Calculated properties

Q: What does PBEsol on r2SCAN+rVV10 geometries give for a shorted capacitor of wurtzite Al0.67Sc0.33N (0001) between Ti-ended TiN(111) electrodes (8 cation planes thick, ordered alloy with zigzag chains of the rarer cation, rock-salt TiN strained to fit the film, abrupt single-domain model, with 1 N added for each outermost cation at its top interface, polarized toward the top interface) (remark: not checked against measurements; the electrode is strained by up to 5.6%)?
A: The shift of the top interface's electron barrier from the stoichiometric interface's is 0.23 eV.

Q: What does LAK + Boltzmann transport with a constant relaxation time give for Ca3Au4 in R-3 (r2SCAN structure) (remark: the same calculation in r2SCAN missed its lab check on Hall coefficients for a constant mean free path)?
A: The ordinary weak-field Hall coefficient at 295 K (negative if electron-like) (field along a) is -2.28 ×10⁻¹⁰ m³/C, the ordinary weak-field Hall coefficient at 295 K (negative if electron-like) (field along c) is -4.54 ×10⁻¹⁰ m³/C and the ordinary weak-field Hall coefficient at 295 K (negative if electron-like) (averaged over directions) is -3.03 ×10⁻¹⁰ m³/C.

Task: estimate the r2SCAN+rVV10 result for the reaction O-H* + MoOCl4 → O-MoOCl3* + HCl on (0001)-oriented 4H-SiC whose topmost Si atoms each carry one OH (0.98 nm² surface unit cell) (remark: this method missed its lab check on barriers; a higher saddle may lie on the way; on the hexagonally stacked one of this polytype's two terraces).
Answer: transition-state energy (relative to the separated reactants) 0.58 eV

Q: What does LAK ΔSCF on r2SCAN geometries give for a Zr atom (bonded to 6 O at 2.07 to 2.24 Å and 1 N at 2.71 Å; 2.7 Å into the amorphous ZrO2 from the electrode's outer plane) in a stack of metal-insulator-metal stack (amorphous ZrO₂, TiN(001) electrodes, O excess of 5.2 atoms/nm²) (remark: atoms' shifts narrowly missed their lab check; one small model of the interface; a final state screened by an electron from the metal, up to 1 eV under the poorly screened one; the shift's zero is unsure by a few tenths of an eV)?
A: The core-level Zr 3d binding-energy shift (relative to the mean line 3 to 5.5 Å from the metal in the amorphous ZrO2) is 0.15 eV.

Q: What does LAK on r2SCAN geometries give for a Ga atom (neighbours O at 1.83, 1.90, 2.06 and 2.10 Å; nearest metal Ga at 2.76 Å; 1.48 Å from the defect) with the most spin in its sphere at an O vacancy (charge +1; the missing O was bonded to 3 Ga; nearest metals Ga at 1.5 Å, Ga at 1.9 Å, Ga at 2.2 Å, Ga at 3.2 Å and Ga at 3.6 Å) in amorphous gallium-zinc oxide (5:1 Ga:Zn) (remark: a learned potential made the glass; this form is never the stable one in HSE06)?
A: The net s spin on the atom (in its PAW sphere) is 0.078 electrons, the net p spin on the atom (in its PAW sphere) is 0.067 electrons and the net d spin on the atom (in its PAW sphere) is 0.009 electrons.

Task: estimate the LC-ωPBE-D3(BJ)/SMD//B3LYP-D4 result for the aqueous cleavage of the Si-N bond of Si(NH2)3-NHSiH3 (a cluster model of silicon nitride) by water (helped by H3PO4) (3 further explicit waters, etchant at 1 mol/L, associative path) (remark: this method missed its lab check).
Answer: Gibbs energy of the fifth transition state relative to the separated reactants (H transfer, 25 °C) -40.6 kJ/mol, Gibbs energy of the fifth intermediate relative to the separated reactants (adduct, 25 °C) -51.0 kJ/mol, Gibbs energy of the sixth transition state relative to the separated reactants (Si-N breaks, 25 °C) -18.6 kJ/mol and Gibbs energy of the product complex relative to the separated reactants (25 °C) -126.8 kJ/mol

Q: What does r2SCAN meta-GGA give for a Ga atom (bonded to 5 O; 3.78 Å from the defect) at an O vacancy (charge +2; the missing O was bonded to 2 In and 1 Zn; nearest metals Zn at 2.1 Å, In at 2.2 Å, In at 2.4 Å, Ga at 3.1 Å and Ga at 3.4 Å) in amorphous InGaZnO4 (remark: such values missed their lab check; a learned potential made the glass)?
A: The quadrupole coupling C_Q of ⁷¹Ga is 21.2 MHz and the field-gradient asymmetry η is 0.22.

Q: What does transition-state theory on r2SCAN+rVV10 give for Mo(CO)6 adsorbed on a full inhibitor layer of 1-octanethiol (bound by OctSH + OH* → C8H17S* + H2O; 4.5 per nm²) on amorphous Al2O3 with 7.2 OH per nm² (1.11 nm² cell, gas at 10 Pa) (remark: not checked against measurements; one patch of a glass that a learned potential made; the slab has a lower form; with estimated vibrations)?
A: The log10 of the equilibrium fractional coverage by the intact molecule, ignoring reactions (250 °C) is -9.0.

Task: estimate the B2GP-PLYP-D3(BJ)//ωB97X-D3(BJ) result for the reaction AlH₂I(g) → AlH₂(g) + I(g) (remark: not checked against measurements).
Answer: bond dissociation energy at 0 K 3.60 eV

Task: estimate the ωB97X-D3(BJ) result for gaseous GaMe2(OPh)⁺ (doublet, cation of: dimethyl(phenoxo)gallium).
Answer: Ga-C distance (center to ligand) 1.925 Å, Ga-O distance 1.957 Å, C-Ga-C angle 148 degrees, smallest C-Ga-O angle 104 degrees and largest C-Ga-O angle 108 degrees

Task: estimate the RPBE//rev-vdW-DF2 result for an adlayer of atomic C on Ni/Si-terminated NiSi(111) (1.16 nm² cell) (remark: not checked against measurements).
Answer: mean formation energy per adsorbate (0.9 per nm², against CH4(g) and H2(g)) 2.26 eV and mean formation energy per adsorbate (5.2 per nm², against CH4(g) and H2(g)) 2.28 eV

Q: What does CCSD(T)//ωB97X-D3(BJ) give for the gas-phase dissociative electron attachment e⁻ + (COF)2 → OCFCO + F⁻ (parent molecule: oxalyl fluoride) (remark: not checked against measurements)?
A: The thermochemical threshold energy at 0 K is 1.60 eV.

Q: What does rev-vdW-DF2 give for substitutional defect Cu_Sn in an unsupported 1T-SnS₂ sheet one monolayer thick (remark: a lower bound, as the guest's own compounds aren't counted; not checked against measurements)?
A: The formation energy when neutral (Sn-rich, with Cu from fcc Cu) is 2.39 eV and the formation energy when neutral (S-rich, with Cu from fcc Cu) is 1.28 eV.

Task: estimate the HSE06 hybrid DFT result for polar orthorhombic HfO₂ whose cation sites are 3.12% Al and 3.12% Gd, with 1.56% of the O sites vacant to compensate (stress-free, Hf₃₀AlGdO₆₃ SQS supercell, one configuration) (remark: not checked against measurements).
Answer: mean optical permittivity 4.33

Task: estimate the transition-state theory on r2SCAN+rVV10 result for the reaction Si-H* + SiCl4 → Si-SiCl3* + HCl (ligand exchange on a hydrogen-ended surface) on silicon (111) surface with one Si–H bond per top-layer atom (1.15 nm² surface cell) (remark: not checked against measurements).
Answer: log10 of the rate of crossing the barrier in s⁻¹ (from the gas at 1 Torr, per free site, 100 °C) -30.4, log10 of the rate of crossing the barrier in s⁻¹ (from the gas at 1 Torr, per free site, 200 °C) -23.5, log10 of the rate of crossing the barrier in s⁻¹ (from the gas at 1 Torr, per free site, 300 °C) -19.0, log10 of the rate of crossing the barrier in s⁻¹ (from the gas at 1 Torr, per free site, 400 °C) -15.7, log10 of the rate constant of crossing the barrier in s⁻¹ (from the adsorbed state, 100 °C) -22.5 and log10 of the rate constant of crossing the barrier in s⁻¹ (from the adsorbed state, 200 °C) -15.0

Q: What does RPBE ΔSCF on r2SCAN+rVV10 geometries give for an F atom (bonded to Mo, and to Co of the surface; one of 3 alike) of intact adsorbed MoF6 on bare Co(0001) slab (areal coverage of 1.19 per square nanometer) (remark: not checked against measurements; at best metastable, as a reacted form is lower)?
A: The core-level F 1s binding-energy shift (relative to F bonded to Mo in gaseous MoF6, after adding the adsorbate-free surface's work function) is -4.09 eV.

Task: estimate the r2SCAN meta-GGA result for the (110) APB in indium phosphide (InP) in F4̄3m (after in-plane rigid-body translation from the ideal structure, hole concentration 2×10²⁰ cm⁻³) (remark: not checked against measurements).
Answer: fault energy 439 mJ/m²

Q: What does r2SCAN meta-GGA give for Al-terminated D513 Ni2Al3(0001) with a flat, clean surface (cut with its top layer 1.00 Å above the next (Ni) layer, primitive surface cell)?
A: The relaxation of the top interlayer spacing (negative if it contracts) is -9.6 %.

Task: estimate the r2SCAN ΔSCF on r2SCAN+rVV10 geometries result for a surface Ru atom (bonded to 6 Al and 4 Ru, and to C and Co of the adsorbate; 0.2 Å above the adsorbate-free surface's top heavy atom; one of 2 alike) beside reacted dicobalt hexacarbonyl tert-butylacetylene (split into C10H9Co2O4 (on Al and Ru), 2 × CO (on Ru) and H (on Ru)) on clean RuAl(110) (areal coverage of 1.00 per square nanometer) (remark: its lab check passed, but had no case like this; other products may be lower).
Answer: core-level Ru 3d5/2 binding-energy shift (relative to the substrate's own line) 0.75 eV, initial-state part of the Ru 3d5/2 shift (relative to the substrate's own line) 0.56 eV and final-state (screening) part of the Ru 3d5/2 shift (relative to the substrate's own line) 0.19 eV

Q: What does HSE06 hybrid DFT give for an O vacancy–H complex near the amorphous Al₂O₃/bixbyite In₂O₃(001) interface (1.9 Å from interface 1 on the amorphous Al₂O₃ side) (remark: one site in one model; includes a wider rearrangement of the stack; a lower structure may be missing; the passivant doesn't stay bonded at the defect; its depth differs with its charge; not checked against measurements)?
A: The binding energy (positive if bound) relative to interstitial H 4.9 Å into the amorphous Al2O3 (Fermi level at the VBM of bixbyite In2O3) is 0.94 eV and the binding energy (positive if bound) relative to interstitial H 4.9 Å into the amorphous Al2O3 (Fermi level at the CBM of bixbyite In2O3) is 0.94 eV.

Task: estimate the PBE0-D3(BJ)//ωB97X-D3(BJ) result for gaseous MoCl5(NHtBu) (name: (tert-butylamido)pentachloromolybdenum) (remark: not checked against measurements).
Answer: anion vertical detachment energy (the anion is in loosely held pieces) 3.99 eV

Task: estimate the PBEsol on r2SCAN+rVV10 geometries result for a freestanding (210)-oriented film of rocksalt MgO (Fm-3m, 5 cation layers thick) (unpassivated) (remark: not checked against measurements).
Answer: surface energy (mean of both faces) 1.84 J/m², energy relative to the bulk rock salt (Fm-3m) phase 901.7 meV per cation and magnitude of the difference between its faces' vacuum levels 0.00 eV

Task: estimate the r2SCAN meta-GGA result for the coincidence interface of Cu(001) with TiN(001) (matched at 13:9 surface cells, rotated by 33.7°, TiN strained by 1.5% and 1.5%) (remark: an idealized interface).
Answer: shortest Cu-N distance across the interface 1.99 Å and shortest Cu-Ti distance across the interface 2.67 Å

Q: What does ωB97M-V//r2SCAN+rVV10 give for the reaction O-H* + ZrCp(NMe2)3 → O-Zr(C5H5)(NMe2)2* + HNMe2 (first ligand exchange) on α-cristobalite SiO₂(101) with 4.9 single Si-OH groups per nm² (surface cell area 1.63 nm²) (remark: not checked against measurements)?
A: The adsorption energy before reaction (negative if bound) is -1.11 eV, the reaction energy (from the separated reactants to the separated products) is -1.62 eV, the reaction energy (from the separated reactants to the separated products, at the best site found) is -1.87 eV, the reaction energy (from the separated reactants to the adsorbed products, before desorption) is -1.60 eV and the desorption energy of the gaseous product is -0.02 eV.